1. rhombohedral RuCoAl2 in R-3m, substitutional Zn on the Co site (Zn_Co), 1 in 8: LDA DOS near E_F (about ±0.4 eV) 0.483 states/eV per atom
2. monoclinic NaLaZrTiO6 in P2/m: PW91 conduction-band effective mass 0.72 m0